DFT results

LDA predicts that tetragonal ordered Mg₀.₈Zn₀.₂O [No. 87] (ε_biax = +2% in the (001) plane) has an electron effective mass m* of 0.32 m0.
PW91 predicts that Li2HfWO6 [R3] (-1.5% uniaxial strain along [0001]) (remark: doubtful) has an electron effective mass m* of 1.23 m0.
WC gives rhombohedral Cd₂Zn₃S₄Se [No. 160] (1 GPa) an electron effective mass m* of 0.14 m0.
PBE predicts that orthorhombic Sc₂PbSnO₆ (scandium lead tin oxide) [No. 31] has an electron effective mass m* of 3.44 m0.
PBE+D3(BJ) predicts that alpha-Bi₂SeO₅ (+1.5% [001] uniaxial strain) has an electron effective mass m* of 0.61 m0.
PBE gives AlScSi2O7 [C2] an electron effective mass m* of 1.75 m0.
PBE gives orthorhombic ordered Sn₀.₅Si₀.₅O₂ [No. 65] (ε_biax = +1.5% in the (010) plane) an electron effective mass m* of 0.23 m0.
PBE+D3(BJ) predicts that tetragonal SnCdO₂ (tin cadmium oxide) [No. 99] (fixed SnZnO₂ cell) has an electron effective mass m* of 0.34 m0.
r2SCAN predicts that CaPbHfTiO6 [Pm] (at 6 GPa) (remark: doubtful) has an electron effective mass m* of 1.05 m0.
RPBE predicts that Hf3ZrSe8 [P-42m] has an electron effective mass m* of 0.43 m0.
PBE predicts that rhombohedral ordered ZnS₀.₂Te₀.₈ [No. 160] has an electron effective mass m* of 0.09 m0.
LDA gives trigonal Ga₂AlN₃ (gallium aluminum nitride) [No. 156] an electron effective mass m* of 0.22 m0.